DFT results

Calculations on a (100) slab of MoN₂W (Imm2, No. 44) (5.7 Å thick film) with rev-vdW-DF2 (remark: doubtful: it includes the strain energy of another functional's geometry) yield a surface energy per unit area of 2.25 J/m².